Compound, Space group, System, Functional, Remark, Electron effective mass m* [m0]
ScAuSnS3, Cmcm, on the lattice of YAuSnS3, DFT-r2SCAN, doubtful, 0.53
CuPN2, I-42d, uniaxial strain ∥ [001]: -1.6%, DFT-r2SCAN, -, 0.40
carbon dioxide, Pbcn, pressurized to 4.5 GPa, rVV10, -, 0.80
CF2OS, P21/c, -0.75% biaxial strain in the (010) plane, rVV10, -, 3.36
BeK4AsP, R3m, -, DFT-r2SCAN, -, 0.31
In3Ga4N7, R3m, -, HSEsol, -, 0.24
ScSiO, R-3m, using the YSiO cell parameters, DFT-HSE06, -, 0.68
Ta4SrO11, P6_322, "under uniaxial strain of +2% in the [1-100] direction, other dimensions fixed", DFT-PBEsol, -, 2.03